First-principles data

crystal	symmetry	case	method	remark	result
Ni3Cu4	I4/mmm	-	vdW-DF-C09	-	density of states within about 0.2 eV of the Fermi level 0.904 states/eV per atom; spin polarisation near the Fermi level -39.70 %; largest spin moment on one atom 0.406 μB
LiCSe$_{2}$	P2$_{1}$/c	-	LAK	-	mean electron effective mass 0.75 m_e
HfPtSe$_{4}$	P2/m	-	PET-OMAD-S+D3(BJ) (machine-learned potential)	-	formation energy -0.75 eV/atom
Pb$_{2}$TiSnO$_{6}$	Pmm2	+1% strain applied along the [100] axis	GGA-PBE	-	longest distance from Pb to its first shell of neighbours 2.906 Å; mean transverse strain -0.562 %
ordered PbZr$_{0.5}$Ti$_{0.5}$O$_{3}$	Pmm2	(001) biaxial strain, ε = +1%	MACE-MPA-0 (machine-learned potential)	without LO-TO splitting	highest zone-center phonon frequency 724 cm-1
Zn$_{2}$InAlO$_{5}$	P6$_{3}$/mmc	(0001) biaxial strain, ε = -1%	HSE06@PBE	-	computed band gap 3.46 eV
CdNiCl$_{4}$	-	two-dimensional structure	HSE	-	ionization energy 8.38 eV
GeSi5N8	Pm	-2.4% biaxial strain in the (001) plane, other dimensions held	HSE06@PBE	-	computed band gap 5.82 eV
ThCr2Si2-type BaRh$_{2}$As$_{2}$	I4/mmm	-	r²SCAN	-	density of states within about 0.2 eV of the Fermi level 0.609 states/eV per atom
As2Te3	-	sheet	HSE06@PBE	-	computed smallest direct gap 1.167 eV
KScAg$_{4}$O$_{4}$	I$\bar{4}$m2	external pressure of 5 GPa	mBJ	-	mean electron effective mass 0.55 m_e
InGa3Al2N6	P3m1	-1.5% biaxial strain in the (0001) plane	PET-OMAD-S+D3(BJ) (machine-learned potential)	-	volume 11.3 Å³/atom